r²SCAN run on RbGeF3 in R3m, No. 160 finished: energy of formation = -2.57 eV/atom
r²SCAN run on SrSi2B2O8 in Pnma, no spin finished: energy of formation = -3.00 eV/atom
r2SCAN+rVV10 run on Li2SrNF in Cmcm, No. 63 finished: energy of formation = -1.65 eV/atom
r2SCAN+D4 run on VO(OH)2 in Amm2 finished: energy of formation = -1.86 eV/atom
r2SCAN+rVV10 run on (NO)(ClF2) in Cm, No. 8 finished: energy of formation = -0.54 eV/atom
r²SCAN run on TlLuF6 in R-3, No. 148 finished: energy of formation = -3.13 eV/atom
r²SCAN run on ScGa2 in Imma finished: energy of formation = -0.62 eV/atom
r²SCAN run on MgGa2 in Pnma finished: energy of formation = -0.06 eV/atom; vs observed: MgGa2 (phase not stated): formation enthalpy = -27.72 kJ/mol (derived from measured fusion and liquid mixing enthalpies, fusion and mixing calorimetry)
GGA-PBEsol run on LuPtZn in Pnma, No. 62 finished: energy of formation = -0.95 eV/atom
r²SCAN run on RbNa2 in Imma, No. 74 finished: energy of formation = 0.03 eV/atom
r²SCAN run on SrTl2 in P6_3/mmc, No. 194 finished: energy of formation = -0.45 eV/atom
r2SCAN+rVV10 run on lead chloroiodide in P4/nmm, No. 129 finished: energy of formation = -1.09 eV/atom
r²SCAN run on LiMoIr6 in Pmm2 finished: energy of formation = -0.20 eV/atom
r²SCAN run on SrCu2Ga2 in I4/mmm finished: energy of formation = -0.27 eV/atom
r2SCAN+rVV10 run on TlSnPTe in Cmc2_1, No. 36 finished: energy of formation = -0.13 eV/atom
rev-vdW-DF2 run on Pd2AlI in I4/mmm, No. 139 finished: energy of formation = -0.60 eV/atom